First-principles data

vdW-DF-cx gives orthorhombic TaAlSn (space group Imma, #74) (remark: doubtful: it includes the strain energy of another functional's geometry) an energy of mixing from TaSn2 and TaAl2 in the I4/mcm structure of 54.59 meV/atom.